First-principles data

transition-state theory on r2SCAN+rVV10 (no better than guessing on published processes) run on bare Cu(111) versus amorphous SiO2 with 4.1 OH per nm², initial uptake of tetrakis(tert-butoxo)hafnium after the inhibitor butylphosphonic acid (100 Pa; a full layer wherever it stays), precursor at 10 Pa (remark: this method missed its lab check on sticking probabilities; first steps on ideal surfaces, not a film's selectivity; one patch of a glass that a learned potential made; the slab has a lower form; this approach missed its lab check on selectivity; uptake on Cu(111) is rough; uptake on SiO2 is rough) finished: log10[uptake rate on Cu(111) / uptake rate on SiO2] at 150 °C = -37.5, log10[uptake rate on Cu(111) / uptake rate on SiO2] at 250 °C = -29.8, log10[uptake rate on Cu(111) / uptake rate on SiO2] at 350 °C = -24.5